CaPI (space group #69) by DFT (PBE) → D(E) averaged from about 0.2 eV below to about 0.2 eV above EF 0.667 states/eV per atom
MoSeTe, two-dimensional crystal, in-plane εxx = εyy = +0.5% by Stillinger-Weber (force field) (remark: without LO-TO splitting) → highest-frequency Γ mode without LO–TO splitting 379 cm-1
In2GaAlP4 (space group Pm) by DFT (PBE) → average distance from the P site to its 4 nearest neighbors 2.482 Å
ordered WS0.75Se1.25 (space group #6) by r2SCANh → calculated energy gap 1.39 eV
BiSb3Te6, two-dimensional crystal by PBEsol+D3(BJ) → calculated min. direct gap 0.903 eV
SnSiO4 (space group I-4) by PBE+D3(BJ) (remark: doubtful) → harmonic mean of the directional hole effective masses 4.470 m_0
hcp Ag (space group P63/mmc) by vdW-DF → lowest q = 0 optical phonon frequency ν_opt (minus sign if imaginary) 59.64 cm-1
CsCl-type RuGa by rVV10 → D(E) averaged from about 0.2 eV below to about 0.2 eV above EF 0.984 states/eV per atom, Fermi-surface average of vF 4.441 10⁵ m/s